polar orthorhombic (Pca21) ZrO2 with Dy on 6.25% of the cation sites and compensating vacancies on 1.56% of the O sites, stress-free, one quasi-random Zr30Dy2O63 cell, single domain, axis 1 the long one and 3 along the polarization as counted from fluorite by LDA (remark: not checked against measurements) → elastic constant C11 380 GPa, elastic constant C22 380 GPa, elastic constant C33 368 GPa, elastic constant C23 132 GPa, elastic constant C13 130 GPa, elastic constant C12 163 GPa
gaseous In(NMe3), name: (trimethylamine)indium by ωB97M-V//ωB97X-D3(BJ) → change in the cation's energy on relaxing from the neutral's geometry -0.04 eV
a stack of MoSe2, WSe2 and MoSe2 (bottom to top) in AbA CaC AcA stacking, sites lettered from the bottom, anions in capitals, strained to a common lattice by HSE06 on r2SCAN+rVV10 geometries (remark: not checked against measurements) → theoretical band gap 1.56 eV
single antimony adatom on suspended monolayer SnS₂ (1T polytype) without defects, adsorption configuration, supercell of 48 atoms excluding the adatom by HSE06+rVV10 on r2SCAN+rVV10 geometries (remark: the spin state depends on the k-mesh) → highest filled level relative to the vacuum (on the atom's side) -5.23 eV, lowest empty level relative to the vacuum (on the atom's side) -4.74 eV
fluorite CoSi₂ Σ11 (113)[11̄0] STGB containing P substituted for Si, 2.13 solute atoms/nm² by LAK + Landauer transport (remark: the same calculation in r2SCAN missed its lab check on pure metals' clean boundaries; may not be converged) → specific resistance added to the clean boundary's 0.42 fΩ m², specific resistance 2.48 fΩ m², mean electron reflection probability 66.4 %, Landauer conductance per area 0.2675 ×10¹⁵ S/m²
first transition state in the aqueous cleavage of the Si-O bond of Si(OSi(OH)3)F2-OSi(OH)3 (a cluster model of SiO2) by HF with H3O⁺, 3 further explicit waters, etchant at 1 mol/L, its parts already together, associative path; at this point: Si-F forms and H transfer by B3LYP-D4/C-PCM → Si-O distance (bond to the leaving group) 1.616 Å, magnitude of the imaginary frequency 199 cm-1, Si-F distance (forming bond) 2.241 Å, angle between the forming bond and the bond to the leaving group 83 degrees
cyclo[CH(O)CHCHCHCH] adsorbed on Rh(111) precovered with 9.9 O per nm², 1.01 nm² cell by RPBE//rev-vdW-DF2 (remark: the same calculation in rev-vdW-DF2 missed its lab check on clean surfaces; the layer rearranges into a higher form than its reference, and a lower one may exist; the search may have missed a lower arrangement of the layer) → formation energy (against H2O(g), CH4(g) and H2(g)) 9.48 eV, change in adsorption energy from the clean surface (positive if weaker) 2.37 eV
amorphous Ga-Zn-O with Ga:Zn = 2:1, Ga atom (neighbours O at 1.83, 1.84, 1.86 and 1.92 Å; nearest metal Zn at 2.95 Å; 2.43 Å from the defect) at interstitial H (charge +1; as a hydroxyl; nearest metals Ga at 2.4 Å, Zn at 2.5 Å, Ga at 2.7 Å, Ga at 2.8 Å and Zn at 2.8 Å) by r²SCAN (remark: not checked against measurements; a learned potential made the glass; without the cell's charged background, about 0.2 eV higher per unit of positive charge; with the core hole its sign may differ) → initial-state Ga 1s binding-energy shift (relative to its element's mean in the defect-free film) 0.62 eV, initial-state Ga 1s binding-energy shift (relative to the same atom without the defect) 0.72 eV
methylated silica glass (SiCOH) with three Si atoms per methyl group (simulation cell Si₃₀C₁₀O₅₅H₃₀), reaction Si-O + HCl → Si-Cl + H-O of one molecule with one Si-O bond, attack on Si bonded to 3 O and 1 C, cleaving one typical 1.63 Å bond to O that bridges 2 Si at 144° by PBE0-D3(BJ) on r2SCAN+rVV10 geometries (remark: barely checked against measurements; the glass is a bond-switching model; probably about 0.2 eV too low, to judge by coupled cluster on molecules; the highest of 2 saddles) → transition-state energy (relative to the free gas and the empty glass) 1.68 eV, activation barrier (from the molecule's lowest state beside the bond) 1.37 eV
gas-phase oxidative addition MoCp(CO)(NO) + SiH2Cl2 → Mo(SiH2Cl)CpCl(CO)(NO) by PBE0-D3(BJ)//ωB97X-D3(BJ) (ωB97X-V for some structures) (remark: the same calculation in ωB97M-V missed its lab check on transition metals' reaction enthalpies) → reaction enthalpy at 298 K -120.2 kJ/mol
hydroxylated m-HfO₂(1̄11) slab with 2.3 singly coordinated and 2.3 bridge-bonded OH groups per nm² of surface, C atom (bonded to 3 H, N and Hf) of intact adsorbed Hf(NEtMe)4, coverage 0.76 × 10¹⁴ cm⁻² by r2SCAN ΔSCF on r2SCAN+rVV10 geometries (remark: its lab check passed, but had no case like this) → core-level C 1s binding energy (from the vacuum level of the adsorbate-free surface, calibrated to one measured line) 289.99 eV
a-InGaZnO₄, In atom (with a share of the trapped electrons; neighbours O at 2.19 and 2.36 Å; nearest metal Zn at 3.13 Å; 3.46 Å from the defect) at interstitial H (charge -1; as a hydroxyl; nearest metals Zn at 2.4 Å, Ga at 2.7 Å, In at 2.8 Å, In at 2.9 Å and Zn at 3.3 Å) by LAK on r2SCAN geometries (remark: such values missed their lab check, which had only other elements; a learned potential made the glass; metals trap two of the electrons, and in HSE06 such forms are almost never as stable as charge +1; includes a lasting rearrangement of the glass) → quadrupole coupling C_Q of ¹¹⁵In -312 MHz, field-gradient asymmetry η 0.68
clean Si(001)-(2×1) with a top layer of Sb, reaction Si (adatom) + Sb (top layer) → Si (top layer) + Sb (adatom) (incorporation of an adatom), 2.36 nm² simulation cell by HSE06-D3(BJ)//r2SCAN+rVV10 (remark: not checked against measurements; includes a rearrangement of the surface; its electronic state is in doubt) → incorporation energy (negative if favourable) -0.26 eV
bare Mo(110), inhibitor layer of methoxytrimethylsilane (bound by SiMe3(OMe) → SiC4H11O* + ½ H2), 1.54 nm² cell by RPBE//r2SCAN+rVV10 (remark: r2SCAN+rVV10 missed its lab check on layers' densities and losses) → reaction energy per added molecule (from 0 to 0.7 per nm²) 0.14 eV, reaction energy per added molecule (from 0.7 to 1.3 per nm²) 0.54 eV, reaction energy per added molecule (from 1.3 to 2 per nm²) 0.23 eV, reaction energy per added molecule (from 2 to 2.6 per nm²) 0.74 eV
reaction Ga(O₂CH)₃(g) + e⁻ → Ga(O₂CH)₂⁺(g) + O₂CH⁻(g) + e⁻ by B2GP-PLYP-D3(BJ)//ωB97X-D3(BJ) (remark: not checked against measurements) → thermochemical threshold energy at 0 K 8.25 eV
diamond cubic Si (space group Fd3̄m, #227), Ge_Si-N_Si pair, charge 0, spin 1/2, about C3v symmetry, nucleus: Si with 4 Si at 2.35 Å, 3.77 Å from the atom with the most spin, mean of 3 alike by PBEsol on HSE06 geometries (remark: sensitive to the k-mesh) → net spin on the atom (in its Voronoi cell) 0.034 electrons
Al(CH₃)₂Cl₂ adsorbed on the Al/Rh-terminated RhAl(110) surface by rev-vdW-DF2 → shortest bond from adsorbate Cl to surface Rh 2.52 Å, longest Al-C bond length within the adsorbate 1.97 Å, Al-Cl bond length within the adsorbate 2.29 Å
β-Si₃N₄(0001) with 6.0 × 10¹⁴ OH/cm² and 6.0 × 10¹⁴ NH/cm², etch step (*N)2(*NH)Si(OH) + HF(g) → (*N)2(*NH)SiF + H2O(g) (HF replacing OH, with a neighbouring group of the surface as the proton's relay), lateral cell size: 1.50 nm² by RPBE//r2SCAN+rVV10 (remark: r2SCAN+rVV10 missed its lab check on barriers; a higher saddle may lie on the way; the saddle covers only a later part of the step; the saddle covers only part of the step; the surface is metastable, as it has a lower form) → reverse barrier (from the adsorbed products) 2.18 eV
single Ru adatom on Ru(0001) at an N coverage of 0.25 ML by RPBE (remark: not checked against measurements; functionals disagree on its spin; the added element's arrangement is assumed) → hopping diffusion barrier in the easiest direction 0.260 eV
gaseous IrBr2, name: iridium dibromide by ωB97X-D3(BJ) → Hirshfeld charge on the Ir atom 0.21 e, Hirshfeld charge on each Br atom -0.10 e, Hirshfeld spin population on the Ir atom 2.36, Hirshfeld spin population on each Br atom 0.32
one Mg atom on a free-standing graphene monolayer with a divacancy and 4 substitutional N at its rim by HSE06+rVV10 on r2SCAN+rVV10 geometries (remark: the same calculation in r2SCAN+rVV10 missed its lab check) → binding energy (at its deepest site, against the free atom, positive if bound) 5.93 eV, energy relative to an adatom on the pristine sheet (at its deepest site) -5.76 eV
TiO₂ in the anatase structure, (001) epilayer, biaxial strain +0.5%, SG I41/amd, parent anatase axes, a ≤ b by GGA-PBEsol (remark: the same calculation in PBEsol on the r2SCAN+rVV10 structure missed its lab check) → optical permittivity along a 6.87, optical permittivity along b 6.87, optical permittivity along c 6.31
beryllium-doped Hf₀.₅Zr₀.₅O₂, monoclinic P21/c polymorph, 9.38% cation-site substitution, 4.69% of O sites vacant as compensation, fully relaxed Zr₁₅Hf₁₄Be₃O₆₁ supercell, one special quasi-random structure by HSE06 on r2SCAN+rVV10 geometries (remark: not checked against measurements) → highest filled level relative to the polar Pca21 phase's (aligned at the anions) 0.08 eV, lowest empty level relative to the polar Pca21 phase's (aligned at the anions) -0.26 eV
gaseous MoCp2Br2, name: dibromobis(cyclopentadienyl)molybdenum by ωB97M-V//ωB97X-D3(BJ) → change in the cation's energy on relaxing from the neutral's geometry -0.21 eV, change in the anion's energy on relaxing from the neutral's geometry (the anion is in loosely held pieces) -1.43 eV